With r2SCAN+rVV10, we obtain for Fm-3m NdSe(100) on P63/mmc SrAgP(10-10) (remark: this method failed a lab check: work of separation) a work of separation of 0.695 J/m².
Calculations on cubic AlSb (110) grown on tetragonal CuGaSe2 (101) with r2SCAN+rVV10 yield a work of separation of 0.751 J/m², a shortest distance across of 2.42 Å and an interface dipole of -0.119 eV.
Calculations on Cc Cu2SiSe3(010) on F-43m InAs(110) with r2SCAN+rVV10 with HSE06 band edges yield a valence offset (film less substrate) of -0.0891 eV and a conduction offset (film less substrate) of 1.03 eV.
Calculations on 2H-SiC (space group P63mc, hexagonal) with r²SCAN yield a formation energy of -0.29 eV per atom. As measured, SiC (phase not stated) has a formation enthalpy of -65.3 kJ/mol (298 K).
With r2SCAN+rVV10, we obtain for P63/mmc CrSb(0001) on Pm-3n Nb3Pt(111) a work of separation of 3.82 J/m², a shortest distance across of 2.63 Å and a contact potential of -0.627 eV.
With r2SCAN+rVV10, we obtain for orthorhombic AuSn4 (110) grown on tetragonal AuBr (001), coincidence cell 2 (remark: this method failed a lab check: work of separation) a work of separation of 0.244 J/m².
With r2SCAN+rVV10, we obtain for P-6m2 NbN(10-10) on P-4m2 HgCdTe2(001) [zincblende (100)] (remark: this method failed a lab check: work of separation) a work of separation of 0.337 J/m².
Calculations on Cd4TeS3 (space group P-43m) with an estimate of the branch point (r2SCAN) yield a height of the branch point above the valence-band top of 1.24 eV.